DFT (PBEsol) run on hydroxylated monoclinic HfO2(-111), with 2.3 terminal OH and 2.3 bridging OH per nm², band of the torsion of OH bonded to Hf (mixed with the Hf-O stretch of OH bonded to Hf; one mode per cell) at the reacting site before the step O-H* + SiMe3Cl → O-SiMe3* + HCl, 1.3 nm² cell (remark: not checked against measurements; rough, from few k-points) finished: in-plane IR intensity per cell (x + y) = 45 km/mol
HSE06 ΔSCF on r²SCAN+rVV10 geometries run on pristine am-InGaZnO4 surface, F atom (bonded to Ga of the surface; F-surface Ga 1.74 Å) of reacted XeF2 (split into Xe (on Zn) and 2 × F (on Ga)), adsorbed at a surface density of 0.86 × 10¹⁴ per cm² (remark: its lab check passed, but had no case like this; one small patch, and a learned potential made the glass; other products may be lower) finished: binding energy Eb of the fluorine 1s level with respect to the vacuum level of the surface without adsorbates (calibrated to one measured line) = 690.22 eV
ωB97M-V/SMD//B3LYP-D4 with 12 explicit outer waters and a learned potential's vibrations run on aqueous conversion of [Ru(C2H3O3)(H2O)4]²⁺ (octahedral, doublet, ligand bound by 1 alcohol OH and 1 carboxyl O, protonated at coordinated alcohol O) to [Ru(C2H3O3)(H2O)5]²⁺ (octahedral, doublet, ligand bound by 1 alcohol O, protonated at carboxyl O), balanced by liquid water; ligand, in any protonation state: glycolate (remark: not checked against measurements; unsure by about 10 kJ/mol) finished: standard free energy change ΔG° at 25 °C = 20.0 kJ mol⁻¹
B3LYP-D4/C-PCM with no outer waters run on [Fe(CH2N4)(OH)(H2O)4]²⁺ complex in water, octahedral, sextet, ligand bound by 1 ring N, protonated at ring N; ligand, in any protonation state: tetrazolate finished: bond length d(Fe–N) to the ligand's ring donor atom = 2.141 Å, Fe–OH bond length = 1.825 Å, min. Fe–water bond length = 2.091 Å, longest Fe–O(aqua) distance = 2.155 Å
optB88-vdW//rev-vdW-DF2 run on reaction Ru(C6H6)(chd)* + O* → Ru(cyclo[CH2CHCHCHCHCH])(C6H6)* + OH* on Ru(0001) precovered with 5.0 O per nm², 1.59 nm² cell, chd: 1,3-cyclohexadiene (remark: the same calculation in rev-vdW-DF2 missed its lab check on clean surfaces' barriers) finished: activation barrier from reactants adsorbed at infinite separation = 1.54 eV
HSE06 on r²SCAN geometries run on a-GaZnO (Ga:Zn = 1:5), Zn atom (bonded to 4 O at 1.91 to 2.03 Å), undefected host, quenched structure no. 1 (remark: such values missed their lab check; a learned potential made the glass) finished: C_Q(⁶⁷Zn) = 14.2 MHz
RPBE + a Boltzmann size-effect model run on half-Heusler MgPdSb, orientation-averaged, single crystal, diffuse surface scattering (p = 0) (remark: not checked against measurements; its bulk resistivity comes from a calculation that missed its lab check) finished: ρ(295 K) of a square wire, w = h = 5 nm = 35.5 micro-ohm cm, ρ(295 K) of a square wire, w = h = 10 nm = 23.7 micro-ohm cm, ρ(295 K) of a square wire, w = h = 20 nm = 17.7 micro-ohm cm, ρ(295 K) of a square wire, w = h = 50 nm = 14.3 micro-ohm cm
DFT (r2SCAN) run on self-trapped holes (a peroxide at charge +2) in amorphous In-Ga-Zn oxide (In:Ga:Zn = 1:4:1), on atoms within a few Å of an O site at the top of the valence band, originally bonded to Ga at 1.84 Å, Zn at 2.04 Å, Ga at 2.18 Å, In at 2.27 Å (remark: a learned potential made the glass; not checked against measurements, and a related check on crystals missed; one site in one model; includes a lasting rearrangement of the glass) finished: (2+/0) defect level below the bottom of the conduction band = 1.60 eV, (2+/0) defect level above the top of the valence band = 0.09 eV
r²SCAN with HSE06 band edges run on antiferroelectric lead zirconate, Ag at the Pb position, 4h lattice site, first shell of 8 O atoms, mean neighbour separation 2.73 Å (remark: less sure for a partly filled d or f shell; the host's gap is unsure; this method missed its lab check) finished: (1+/1−) defect level above the top of the valence band = 0.64 eV, (1+/1−) defect level below the bottom of the conduction band = 3.21 eV
DFT (r2SCAN) run on Si substituting for Al at the Σ5 (310)[001] symmetric tilt grain boundary in L12 Al3Sc, substituting for Al 2.4 Å from the boundary plane, one solute atom per 1.06 nm² (remark: not checked against measurements) finished: E_seg relative to a substitutional site in bulk Al3Sc (negative if bound) = -0.19 eV
r²SCAN+rVV10 run on Ge2H6 on clean Cu(111), coverage 1.14 per nm², reacted: split into Ge2H5 (on Cu) and H (on Cu), 1 Ge-H bond opened (remark: this method missed its lab check; other products may be lower) finished: reactive adsorption energy relative to the gas-phase molecule (negative = exothermic) = -1.52 eV
DFT (r2SCAN) run on Σ3 (112)[1-10] symmetric tilt CSL boundary in CsCl-type RhAl with Rh substituted by Mo, one solute per 0.87 nm² of boundary area (remark: not checked against measurements) finished: change in ideal work of separation per segregant atom, Rice-Wang thermodynamic model, segregant remaining at its as-fractured site (negative if embrittling) = 0.89 eV, Δ(2γ_int), solute left at its as-cleaved site = 0.16 J/m^2, E(solute at its as-cleaved free-surface site) − E(solute substituted in bulk RhAl) = 0.63 eV